We ran r2SCAN on N on O's site in MgZnO2 (Pmc21) (an ordered alloy, on the 2a site with 2 Mg + 2 Zn neighbours at a mean 1.98 Å) and found that its nearest-neighbour distance dNN of N (neighbour: O), charge +3 is 1.28 Å, its N dopant offset from the lattice site at q = +3 is 0.73 Å, its nearest-neighbour distance dNN of N (neighbour: Zn), charge +1 is 1.98 Å, its N dopant offset from the lattice site at q = +1 is 0.12 Å, its nearest-neighbour distance dNN of N (neighbour: Zn), charge 0 is 1.95 Å and its N dopant offset from the lattice site at q = 0 is 0.11 Å.